[EAM (force field)] PdPt6Fe (P4/mmm, #123) (remark: without LO-TO splitting): ω_max(Γ) = 198 cm-1
[r2SCAN] Al2NbW3N2 (P3m1, #156) (remark: doubtful: two programs disagree under PBEsol): Im(ñ) at 589 nm = 2.219